Simulation summary

Task: estimate the HSE06 on r2SCAN geometries result for an In atom (bonded to 5 O; 3.25 Å from the defect) at interstitial H (charge +1; as a hydroxyl; nearest metals Ga at 2.3 Å, Ga at 2.7 Å, Zn at 2.7 Å, In at 2.8 Å and Zn at 3.0 Å) in a-InGaZnO₄ model prepared by cooling at 270 K/ps (remark: such values missed their lab check, which had only other elements; a learned potential made the glass).
Answer: C_Q(¹¹⁵In) 199 MHz